Simulation summary

a bilayer of H-WSTe (S-W-Te from the bottom) on H-WSTe (Te-W-S from the bottom) in AbA CbC stacking (bottom-up stacking notation, uppercase anions) was studied in LDA (remark: not checked against measurements), where its VBM energy with the top-side vacuum level set to zero equals -3.623 eV and its E_CBM w.r.t. the vacuum above the top surface equals -3.407 eV.
SnS-type PbSnS2 monolayer, SnS side up and PbS side down (after relaxation of an initially polar structure) was studied in HSE06 on r2SCAN+rVV10 geometries (remark: not checked against measurements), where its E_VBM − E_vac,above at k = 0.80·ΓX equals -5.148 eV and its vacuum-aligned CBM at fractional position 0.85 along Γ→Y (top-side vacuum reference) equals -3.055 eV.
Within HSE06 on r2SCAN+rVV10 geometries, an NbOI2-type monolayer of NbOBr2 (at +2% strain along the halogen-bridged axis with the other axis held, relaxed from a polar start) (remark: not checked against measurements) is found to have a valence band maximum relative to the vacuum above (at X) of -6.365 eV and an Y-valley conduction band edge Ec relative to the vacuum level on the upper side of -4.618 eV.
Within rev-vdW-DF2, a bilayer of GaSe-type GaInS2 (S-In-Ga-S from the bottom) on ZrS2 in AbC BaaB stacking (anion positions in capital letters, lowest plane first, strained to remove the lattice mismatch) (remark: not checked against measurements) is found to have a VBM energy with the top-side vacuum level set to zero of -6.235 eV and an E_CBM w.r.t. the vacuum above the top surface of -5.123 eV.
Within LDA, a bilayer of BiTeBr (Te-Bi-Br from the bottom) on BiTeBr (Br-Bi-Te from the bottom) in AcB CbA stacking (bottom-up stacking notation, uppercase anions) (remark: not checked against measurements) is found to have a VBM energy with the top-side vacuum level set to zero of -6.152 eV and an E_CBM w.r.t. the vacuum above the top surface of -4.996 eV.
a bilayer of GaSe-type GaInSe2 (Se-In-Ga-Se from the bottom) on SnSe2 in AbC BccB stacking (anion positions in capital letters, lowest plane first, strained to remove the lattice mismatch) was studied in optB86b-vdW (remark: not checked against measurements), where its VBM energy with the top-side vacuum level set to zero equals -5.787 eV and its E_CBM w.r.t. the vacuum above the top surface equals -5.177 eV.
a bilayer of GaSe-type GaInS2 (S-Ga-In-S from the bottom) on GaSe-type GaInS2 (S-In-Ga-S from the bottom) in AbbA BccB stacking (bottom-up stacking notation, uppercase anions) was studied in rev-vdW-DF2 (remark: not checked against measurements), where its VBM energy with the top-side vacuum level set to zero equals -6.442 eV and its E_CBM w.r.t. the vacuum above the top surface equals -5.012 eV.
Within rev-vdW-DF2, 5-layer MoSe2 in AbA CaC BcB CaC AbA stacking (bottom-up stacking notation, uppercase anions) (remark: not checked against measurements) is found to have a VBM energy with the top-side vacuum level set to zero of -5.287 eV and an E_CBM w.r.t. the vacuum above the top surface of -4.380 eV.
Within r2SCAN+rVV10, an α-In2Se3-structured AlGaSe2Te monolayer ordered Se-Al-Te-Ga-Se from its bottom face (reversed polarity (4-fold metal at top), cell clamped to the polar one (4-fold metal at bottom)) (remark: not checked against measurements; the polar form is unstable) is found to have a VB edge position at Γ relative to E_vac on the upper side of -4.382 eV and a CBM at Γ vs. vacuum (top surface) of -3.994 eV.
Within optB86b-vdW, a bilayer of BiTeI (I-Bi-Te from the bottom) on BiTeI (Te-Bi-I from the bottom) in AbC AcB stacking (bottom-up stacking notation, uppercase anions) (remark: not checked against measurements) is found to have a VBM energy with the top-side vacuum level set to zero of -5.643 eV and an E_CBM w.r.t. the vacuum above the top surface of -4.200 eV.
a parallel bilayer of CdBr2 in AbC AbC stacking (sites lettered from the bottom, anions in capitals) was studied in optB86b-vdW (remark: not checked against measurements), where its VBM energy with the top-side vacuum level set to zero equals -7.264 eV and its E_CBM w.r.t. the vacuum above the top surface equals -4.302 eV.
Within rev-vdW-DF2, a 5-layer stack of InSe in AbbA BccB CaaC AbbA CaaC stacking (sites lettered from the bottom, anions in capitals) (remark: not checked against measurements) is found to have a VBM energy with the top-side vacuum level set to zero of -5.586 eV and an E_CBM w.r.t. the vacuum above the top surface of -5.071 eV.